First-principles data

Bi3SbSe3Te3 in #8, ultrathin sheet, 2 monolayers by r2SCAN+D3(BJ) (remark: doubtful) → E_vac − E_CBM 4.56 eV
(110) Li4BaN2 surface in #141, 4.1 Å slab by PBE+D4 → E_vac − E_CBM 1.94 eV
(100) α-cristobalite silicon dioxide surface, 12.7 Å slab by r²SCAN → E_vac − E_CBM 4.32 eV [lab value: SiO2 (amorphous): electron affinity 0.9 eV (298 K)]
(11-20) Sn2GeSi surface in #160, hydrogen-terminated film, 4.2 Å thick by PBE+D3(BJ) → E_vac − E_CBM 3.01 eV
(11-20) NaGdSSe surface in #160, 8.1 Å slab by GGA-PBEsol → E_vac − E_CBM 3.50 eV
(11-20) ZrSiC2 surface in #160, 6.6 Å slab by GGA-PBEsol → E_vac − E_CBM 2.92 eV
LiSrSb in Pnma, (010) surface, 7.1 Å film by PBE0@PBE → E_vac − E_CBM 1.63 eV
Bi2InSbTe3Se3 in #8, ultrathin sheet, 1-layer by PBE+D3(BJ) (remark: doubtful) → E_vac − E_CBM 4.62 eV
GeSiO4 in P-421m, (100) surface, 8.5 Å film by DFT-LDA → E_vac − E_CBM 5.62 eV
(110) RbNaClI surface in #99, 9.7 Å slab by GGA-PBE → E_vac − E_CBM 1.87 eV
HgCdSTe in P3m1, (11-20) surface, 8.7 Å film by r²SCAN → E_vac − E_CBM 4.34 eV
(0001) α-gallium(III) oxide surface in #167, 4.5 Å slab by HSE06@PBE → E_vac − E_CBM 3.34 eV [lab value: Ga2O3 (β): electron affinity 4 eV (bulk)]
BN in P-6m2, sheet, 3 layers by DFT-LDA → E_vac − E_CBM 1.77 eV [lab value: BN (cubic, F-43m): electron affinity -0.3 eV]
CdCl2 in R-3m, sheet, 1 layer by DFT-LDA → E_vac − E_CBM 3.71 eV
cadmium(II) oxide, (110) surface slab, ~9 Å thick, outermost Cd replaced by Cu by r²SCAN (remark: doubtful) → E_vac − E_CBM 5.68 eV
(10-10) lithium chloride surface in #186, 13.6 Å slab by GGA-PBE → E_vac − E_CBM 1.71 eV
(11-20) Zn2PI surface in #156, 4.0 Å slab by HSE06@PBE → E_vac − E_CBM 2.73 eV
(010) In3AlGaAs5 surface in #8, 8.4 Å slab by GGA-PBEsol → E_vac − E_CBM 4.03 eV
Sc5InN6 in C2/m, (010) surface, 9.7 Å film by GGA-PBE → E_vac − E_CBM 2.90 eV
PbSnSTe in R3m, (11-20) surface, 4.3 Å film by HSE → E_vac − E_CBM 3.29 eV
(010) GeSi2N4 surface in #11, 7.4 Å slab by GGA-PBEsol → E_vac − E_CBM 4.80 eV
(11-20) wurtzite cuprous chloride surface in #186, 7.5 Å slab by rVV10 → E_vac − E_CBM 4.09 eV
Na3In2CoO6 in C2/m, (010) surface, 9.4 Å film by GGA-PBEsol → E_vac − E_CBM 3.21 eV
GaInAlN3 in C2/m, (100) surface, 15.0 Å film by r²SCAN → E_vac − E_CBM 6.50 eV
HfSnS4 in Imma, (110) surface, 7.7 Å film by rev-vdW-DF2 → E_vac − E_CBM 5.50 eV
Sb4Se3Te3 in Cm, sheet, 2 layers by r2SCAN+rVV10 (remark: doubtful) → E_vac − E_CBM 4.87 eV
(11-20) AlGaN2 surface in #156, 4.7 Å slab by GGA-PBEsol → E_vac − E_CBM 3.91 eV
MgZn2Te3 in P3m1, (11-20) surface, 8.9 Å film by vdW-DF-cx → E_vac − E_CBM 3.25 eV
Sn2GeBi3Sb3Se12, ultrathin sheet by revPBE (remark: doubtful) → E_vac − E_CBM 5.27 eV
(110) beta-magnesium silicide surface, 9.0 Å slab by r2SCAN+D3(BJ) → E_vac − E_CBM 3.22 eV
(010) YPb2TaO6 surface in #38, 12.4 Å slab by r²SCAN → E_vac − E_CBM 3.07 eV
(11-20) HgZnSe2 surface in #156, 4.1 Å slab by DFT-LDA → E_vac − E_CBM 4.15 eV